Relaxed structures from a DFT study of an O vacancy holding one H in amorphous Ga-Sn oxide (Ga:Sn = 1:1)

They can include metastable forms and reference structures, such as a clean host or a free molecule. Learned potentials proposed many of the starting structures, and made any amorphous part.

A periodic cell (Ga28HO97Sn28, charge +1), relaxed in r2SCAN:
154
Lattice="12.4724 0 0 0 12.4724 0 0 0 12.4724" pbc="T T T"
O 4.647 3.382 0.247
O 11.514 0.077 0.315
Ga 9.179 8.092 0.295
Sn 0.423 1.577 0.485
O 9.231 1.917 0.565
O 7.678 9.082 0.716
Ga 9.741 0.21 0.816
Ga 7.133 4.581 0.806
Ga 10.136 3.537 0.879
O 12.347 10.049 1.05
O 2.893 10.916 1.049
O 2.109 2.81 1.105
Ga 12.324 8.136 1.062
O 5.911 10.823 1.21
Ga 2.424 4.649 1.286
O 4.142 1.198 1.512
O 10.425 7.566 1.51
O 1.99 8.022 1.587
O 11.691 2.824 1.666
O 8.798 4.558 1.674
O 4.638 8.191 1.869
Ga 1.171 11.139 1.922
O 8.911 11.443 1.855
O 6.83 2.438 1.97
Ga 5.126 3.092 2.047
O 1.108 0.516 2.098
O 5.881 4.834 2.114
O 0.836 5.142 2.051
Ga 6.334 9.077 2.169
Sn 4.69 11.928 2.345
O 3.295 5.643 2.64
Ga 5.036 6.401 2.67
Ga 3.169 9.095 2.67
Ga 2.509 1.743 2.894
O 6.674 7.379 2.956
O 12.457 7.762 2.977
O 10.908 5.253 3.249
Sn 1.611 6.614 3.329
Sn 12.43 3.873 3.443
O 3.967 3.061 3.451
Ga 9.149 4.786 3.454
Sn 10.6 7.323 3.545
O 1.692 10.315 3.473
O 4.282 10.355 3.55
O 7.102 10.093 3.63
O 5.965 0.339 3.695
O 3.349 0.297 3.834
O 8.928 0.858 3.752
Sn 7.27 1.91 3.797
Sn 8.956 11.093 3.824
O 1.32 2.504 4.078
O 8.809 6.466 4.092
O 9.847 9.237 4.055
O 2.862 7.884 4.235
O 11.034 2.953 4.541
O 8.205 3.643 4.506
O 5.393 5.67 4.571
O 0.773 5.405 4.707
O 10.745 11.855 4.717
Ga 10.429 1.245 4.813
Ga 2.805 11.087 4.77
Sn 6.958 6.96 4.895
Ga 4.713 0.913 5.163
O 5.968 2.409 5.281
Sn 4.519 3.964 5.348
O 5.445 8.4 5.445
O 10.979 7.421 5.583
Sn 6.399 10.21 5.553
O 8.126 11.357 5.688
Ga 3.673 8.174 5.873
Ga 9.669 8.691 5.89
O 4.96 11.663 5.922
O 3.531 2.242 5.986
O 7.858 8.418 5.991
O 12.118 1.026 6.141
O 3.151 5.309 6.082
O 3.044 9.867 6.243
O 2.402 12.296 6.232
Ga 8.501 4.02 6.315
Sn 1.595 1.687 6.37
O 9.58 2.068 6.363
O 7.529 5.664 6.424
O 0.545 3.429 6.538
Ga 1.338 5.079 6.512
Ga 11.222 3.127 6.591
Sn 11.5 11.625 6.619
O 10.224 4.744 6.652
O 10.201 10.045 6.969
Ga 10.995 6.379 7.144
O 5.214 4.335 7.432
O 0.52 10.812 7.459
O 0.294 6.189 7.608
O 3.55 7.436 7.576
O 6.727 10.417 7.559
Sn 3.653 11.318 7.629
O 7.862 3.124 7.821
Sn 8.609 11.063 7.809
Ga 7.882 6.708 7.874
O 9.57 7.439 7.858
O 10.168 12.38 7.97
Sn 3.764 5.541 8.207
O 2.256 4.327 8.251
O 1.551 1.491 8.381
Sn 9.195 1.646 8.374
O 4.691 0.262 8.468
O 10.954 2.805 8.489
O 7.742 0.23 8.736
O 6.567 7.653 8.731
O 4.604 9.664 8.666
Sn 6.425 3.842 9.012
O 1.062 8.515 9.125
Ga 6.437 9.47 9.117
Ga 0.507 10.31 9.194
O 7.647 5.433 9.328
Sn 3.056 8.603 9.294
O 8.484 9.646 9.29
O 2.49 10.8 9.309
Sn 1.514 3.009 9.585
O 11.13 6.835 9.683
O 11.16 10.176 9.718
Sn 0.584 6.604 9.796
O 2.683 6.615 9.848
Sn 10.008 8.444 9.807
Sn 5.986 0.192 9.931
O 5.021 5.192 9.881
O 0.252 4.588 10.009
O 6.158 2.217 10.072
O 9.321 2.155 10.32
Sn 10.996 3.468 10.374
Sn 6.748 6.793 10.642
O 6.406 10.695 10.575
O 3.1 3.155 10.746
H 5.708 8.165 11.01
O 0.734 10.856 11.034
O 0.032 2.283 11.066
O 8.61 7.395 11.118
O 4.329 0.017 11.27
O 3.138 9.024 11.321
Sn 2.702 11.173 11.455
Ga 7.937 2.07 11.613
Ga 4.499 4.876 11.639
O 7.441 3.777 11.715
O 7.051 0.449 11.776
O 10.537 8.895 11.803
Sn 11.348 10.73 11.761
O 9.374 11.476 11.821
O 1.93 0.633 11.901
O 10.46 4.513 11.883
O 0.644 7.36 11.91
Sn 3.588 1.752 12.086
O 6.041 5.876 12.262
Ga 2.466 7.56 12.315
Sn 7.443 10.969 12.346
O 3.041 5.741 12.375

A periodic cell (Ga28HO97Sn28, charge +1), relaxed in HSE06:
154
Lattice="12.4724 0 0 0 12.4724 0 0 0 12.4724" pbc="T T T"
O 11.514 0.089 0.248
O 4.647 3.382 0.266
Ga 9.168 8.134 0.31
Sn 0.433 1.573 0.48
O 9.239 1.851 0.632
O 7.658 9.123 0.694
Ga 7.124 4.544 0.759
Ga 9.78 0.151 0.9
Ga 10.131 3.501 0.879
O 12.364 10.047 1.027
O 2.894 10.93 0.999
O 2.111 2.817 1.087
Ga 12.309 8.138 1.063
O 5.964 10.893 1.218
Ga 2.418 4.658 1.27
O 4.112 1.192 1.525
O 10.404 7.598 1.531
O 11.698 2.822 1.645
O 8.787 4.526 1.65
O 2.003 8.021 1.589
O 4.661 8.215 1.862
Ga 1.193 11.132 1.892
O 6.804 2.449 2
O 0.84 5.15 2.048
O 9.227 11.324 1.99
O 1.104 0.505 2.073
Ga 5.125 3.15 2.064
O 5.908 4.872 2.089
Ga 6.348 9.113 2.179
Sn 4.7 11.951 2.348
O 3.303 5.655 2.617
Ga 5.046 6.42 2.663
Ga 3.181 9.089 2.666
Ga 2.504 1.747 2.883
O 6.662 7.416 2.982
O 12.452 7.738 2.964
O 10.89 5.239 3.252
Sn 1.617 6.612 3.315
Sn 12.423 3.878 3.427
Ga 9.119 4.793 3.423
O 1.717 10.32 3.446
O 3.982 3.076 3.468
O 4.291 10.372 3.512
Sn 10.602 7.318 3.561
O 7.126 10.113 3.644
O 5.94 0.358 3.703
O 3.337 0.303 3.839
O 8.874 0.843 3.77
Sn 7.244 1.916 3.813
Sn 9.013 11.055 3.898
O 1.316 2.551 4.006
O 8.797 6.47 4.06
O 9.877 9.213 4.128
O 2.87 7.875 4.223
O 8.231 3.628 4.505
O 11.07 2.92 4.554
O 5.405 5.666 4.567
O 0.772 5.416 4.691
Ga 10.356 1.268 4.801
Ga 2.808 11.101 4.754
O 10.749 11.908 4.794
Sn 6.963 6.959 4.898
Ga 4.695 0.911 5.171
O 5.954 2.41 5.29
Sn 4.516 3.965 5.344
O 5.45 8.411 5.454
Sn 6.402 10.213 5.546
O 10.97 7.381 5.593
O 8.129 11.345 5.711
Ga 3.674 8.182 5.863
O 4.953 11.641 5.901
O 3.518 2.243 5.986
O 7.863 8.395 6.001
Ga 9.683 8.661 5.951
O 3.144 5.29 6.078
O 3.026 9.868 6.214
O 12.154 1.061 6.257
Ga 8.543 4.012 6.312
O 2.415 12.295 6.254
O 9.578 2.059 6.376
O 7.567 5.66 6.413
Sn 1.629 1.673 6.491
O 0.589 3.418 6.543
Ga 1.331 5.082 6.49
Ga 11.271 3.06 6.594
O 10.265 4.7 6.661
Sn 11.486 11.671 6.672
O 10.189 10.066 6.984
Ga 10.998 6.343 7.144
O 5.216 4.364 7.392
O 6.726 10.408 7.546
O 0.497 10.842 7.489
O 0.295 6.178 7.614
O 3.523 7.432 7.56
Sn 3.644 11.278 7.612
O 7.88 3.14 7.831
Sn 8.594 11.066 7.817
Ga 7.886 6.708 7.866
O 9.58 7.427 7.861
O 10.138 12.383 8.003
Sn 3.76 5.549 8.175
O 2.268 4.337 8.269
O 4.675 0.219 8.426
Sn 9.181 1.651 8.383
O 1.597 1.527 8.478
O 10.941 2.792 8.497
O 4.577 9.623 8.622
O 7.716 0.247 8.716
O 6.582 7.654 8.735
Sn 6.403 3.855 8.968
O 1.051 8.524 9.121
Ga 6.407 9.463 9.086
Ga 0.5 10.313 9.208
O 7.621 5.434 9.32
Sn 3.034 8.595 9.296
O 8.478 9.657 9.299
O 2.502 10.79 9.31
Sn 1.54 3.069 9.633
O 11.133 6.876 9.697
O 11.152 10.183 9.746
O 4.991 5.198 9.831
Sn 0.573 6.616 9.789
O 2.652 6.625 9.834
Sn 9.998 8.459 9.824
Sn 5.951 0.246 9.883
O 6.008 2.254 9.976
O 0.235 4.604 10.008
O 9.355 2.097 10.333
Sn 11.013 3.432 10.37
O 6.35 10.711 10.514
Sn 6.753 6.79 10.634
O 3.109 3.212 10.804
H 5.719 8.154 11.018
O 0.733 10.877 11.026
O 0.07 2.318 11.08
O 8.6 7.416 11.131
O 4.315 0.052 11.243
O 3.127 9.021 11.305
Sn 2.697 11.195 11.431
Ga 4.45 4.827 11.578
O 7.036 0.447 11.696
Ga 8.019 2.005 11.659
O 7.435 3.674 11.71
O 10.526 8.914 11.81
Sn 11.35 10.734 11.767
O 1.939 0.655 11.889
O 10.419 4.447 11.861
O 0.634 7.365 11.918
O 9.328 11.454 11.903
Sn 3.59 1.761 12.107
O 6.04 5.799 12.185
Sn 7.38 10.957 12.237
Ga 2.455 7.562 12.31
O 3.042 5.745 12.363
